DFT results

Q: What does PET-MAD-S 1.6 (machine-learned potential) give for monoclinic InGeI$_{2}$Br (Cm, No. 8)?
A: The energy of formation is -0.6 eV per atom.

Task: estimate the GGA-PBEsol result for tetragonal TiAu$_{4}$ (I4/m, No. 87).
Answer: energy of formation -0.3 eV per atom

Q: What does MACE-MPA-0 (machine-learned potential) give for V$_{2}$CP MAX phase (P6$_{3}$/mmc, No. 194)?
A: The energy of formation is -0.7 eV per atom.

Task: estimate the HSE result for Cu2InAlS4 (I-42m).
Answer: energy of formation -0.8 eV per atom

Task: estimate the HSE result for trigonal BaHfV$_{2}$O$_{8}$ (P$\bar{3}$m1, No. 164).
Answer: energy of formation -3.0 eV per atom

Task: estimate the r²SCAN+SOC result for tetragonal Rh$_{2}$CuAl (P4/mmm, No. 123).
Answer: energy of formation -0.6 eV per atom

Task: estimate the DFT-LDA result for rhombohedral CsYIn$_{2}$Br$_{6}$ (R3, No. 146) (remark: doubtful: it relaxed to a cell whose proportions differ from the given one's by over 8%).
Answer: energy of formation -1.7 eV per atom

Q: What does GGA-PBEsol give for monoclinic VSbO$_{5}$ (C2/c, No. 15)?
A: The energy of formation is -1.9 eV per atom.

Q: What does AM05 give for tetragonal ZnGa$_{2}$SnN$_{4}$ (I$\bar{4}$, No. 82) (remark: doubtful: it includes the strain energy of another functional's geometry)?
A: The energy of formation is -0.2 eV per atom.

Task: estimate the MS2 result for cubic MgPd$_{2}$Ga (Fm$\bar{3}$m, No. 225).
Answer: energy of formation -0.7 eV per atom

Task: estimate the vdW-DF-cx result for monoclinic ordered MgLaAuSi$_{1.5}$Ge$_{0.5}$ (C2, No. 5) (remark: doubtful: it includes the strain energy of another functional's geometry).
Answer: energy of formation -0.7 eV per atom

Task: estimate the PET-OMAD-S (machine-learned potential) result for tetragonal Ag$_{2}$ZnPbSe$_{4}$ (I$\bar{4}$, No. 82).
Answer: energy of formation -0.2 eV per atom